Simulation summary

We ran r2SCAN on GaAl4P7N12 (P3m1, no. 156) and found that its heat of formation is -0.03 eV per atom.

When divanadium carbide (P-3m1, no. 164) is calculated with PET-MAD-S 1.6 (machine-learned potential), the heat of formation is -0.60 eV per atom. When V2C (β, hexagonal, P63/mmc) is measured, the formation enthalpy is -0.5092 eV/atom (298 K).